DFT results

AuAlO3 [No. 15]; PBEsol; m_h* (harmonic average over directions) 1.744 m_0
Mo4S5Se3 [No. 8], biaxially strained by -3.6% in the (100) plane; PBE+D3(BJ); m_h* (harmonic average over directions) 1.101 m_0; E_strain 41.53 meV atom⁻¹; avg. in-plane stress (+ = tension) -10.61 GPa
galena (lead sulfide) [No. 225], uniaxial [001] strain of +2.4%; r²SCAN; m_h* (harmonic average over directions) 0.151 m_0; E_strain 5.606 meV atom⁻¹; uniaxial stress σ (positive in tension) 2.795 GPa [measured: unstrained PbS (Fm-3m): hole mass 0.1 m_e (approximate)]
HfZr4O10 [No. 139], biaxially strained by -0.75% in the (001) plane; PBEsol; m_h* (harmonic average over directions) 0.728 m_0; E_strain 2.627 meV atom⁻¹; avg. in-plane stress (+ = tension) -4.805 GPa
MgHgZn2Te4 [No. 8]; PBE; m_h* (harmonic average over directions) 0.182 m_0
NaLiGa2Se4 [No. 20], uniaxial [010] strain of +1%; r2SCAN+D3(BJ)-ATM; m_h* (harmonic average over directions) 0.799 m_0
Ga2PAs [No. 8]; rSCAN; m_h* (harmonic average over directions) 0.203 m_0
hafnium titanate (HfTiO4) [No. 8], biaxially strained by +1% in the (010) plane; PBE (remark: doubtful); m_h* (harmonic average over directions) 5.866 m_0
NaKTaNbO6 [No. 146]; LDA+U (remark: doubtful); m_h* (harmonic average over directions) 1.879 m_0
SnMgSiGeN4 [Cm], +2% biaxial strain in the (001) plane, other dimensions held; mBJ (remark: doubtful); m_h* (harmonic average over directions) 0.765 m_0
Ca6P3Br2Cl [P31m]; PBE+D3(BJ) (remark: doubtful); m_h* (harmonic average over directions) 1.210 m_0
Pb2SnTiO6 [P4/mmm]; r²SCAN (remark: doubtful); m_h* (harmonic average over directions) 0.530 m_0
cubic lanthanum aluminate, [110] axis strained by +3%, remaining dimensions unchanged; PBE+D3(BJ); m_h* (harmonic average over directions) 0.874 m_0; E_strain 11.50 meV atom⁻¹; uniaxial stress σ (positive in tension) 10.90 GPa
zirconia (ZrO2) [No. 137], uniaxial [110] strain of +3%; LDA (remark: doubtful); m_h* (harmonic average over directions) 1.381 m_0
silica (SiO2) [No. 15]; GLLB-SC (remark: doubtful); m_h* (harmonic average over directions) 2.910 m_0
Al8P3As5 [No. 6], [001] axis strained by -3.6%, remaining dimensions unchanged; PBEsol; m_h* (harmonic average over directions) 0.287 m_0; E_strain 13.80 meV atom⁻¹; uniaxial stress σ (positive in tension) -5.607 GPa
2H delafossite copper gallium oxide, (11-20)-plane biaxial strain: +1%, cell clamped out of plane; LDA (remark: doubtful); m_h* (harmonic average over directions) 2.995 m_0
KLaSn2O6 [P4/mmm], +1.5% uniaxial strain along [001]; PBEsol (remark: doubtful); m_h* (harmonic average over directions) 1.829 m_0
LiSbO2 [No. 156], at 4 GPa; r2SCAN+rVV10; m_h* (harmonic average over directions) 0.750 m_0
calcite-type strontium carbonate, uniaxial [1-100] strain of -1.5%; r²SCAN (remark: doubtful); m_h* (harmonic average over directions) 2.621 m_0
NaLi2F3 [I4/mmm], +2% uniaxial strain along [001]; rSCAN; m_h* (harmonic average over directions) 2.436 m_0
4H-silicon carbide [No. 186], biaxially strained by -1.5% in the (0001) plane; GFN1-xTB (tight binding); m_h* (harmonic average over directions) 1.038 m_0; E_strain 8.017 meV atom⁻¹; avg. in-plane stress (+ = tension) -7.747 GPa [measured: unstrained SiC (4H, P63mc): hole mass 1 m_e (density-of-states)]
Sc2In2AlN5 [C2/m], -0.75% uniaxial strain along [010]; PBE (remark: doubtful); m_h* (harmonic average over directions) 0.624 m_0
LuScSi2O7 [C2], +1.6% biaxial strain in the (010) plane; PW91 (remark: doubtful); m_h* (harmonic average over directions) 2.235 m_0
Mo2SeS3, 2D form; GLLB-SC; m_h* (harmonic average over directions) 0.585 m_0
Li6Hf2O7 [C2/c]; PBE; m_h* (harmonic average over directions) 1.232 m_0
CsCdClI2 [No. 47]; LDA; m_h* (harmonic average over directions) 0.595 m_0
SnGeSi2O8 [No. 6]; PBEsol; m_h* (harmonic average over directions) 1.405 m_0
LaYAl2O6 [No. 121], uniaxial [001] strain of -3%; PBEsol (remark: doubtful); m_h* (harmonic average over directions) 2.090 m_0
Li2TaNbO6 [No. 38]; PBE; m_h* (harmonic average over directions) 3.284 m_0
antifluorite lithium oxide; PBE+D3; m_h* (harmonic average over directions) 1.352 m_0
Cs4ClBr3 [Cmmm], -1% biaxial strain in the (001) plane; PBE+D4 (remark: doubtful); m_h* (harmonic average over directions) 1.596 m_0